First-principles data

At the DD-PBE0 on HSE06 geometries level, N incorporated on the O sublattice in anatase (titanium(IV) oxide) (charge 0, spin 1/2, about C2v symmetry, nucleus: Ti with 5 O at 1.92 to 2.00 Å and 1 N at 2.07 Å, 2.07 Å from the atom with the most spin) (remark: this charge is never the stable one) shows an isotropic ⁴⁷Ti hyperfine coupling a of 3.16 MHz, an axial ⁴⁷Ti hyperfine coupling b (A∥ = a + 2b) of -0.47 MHz, a quadrupole coupling eQVzz/h of ⁴⁷Ti of -6.15 MHz and a net spin on the atom (in its Voronoi cell) of 0.008 electrons.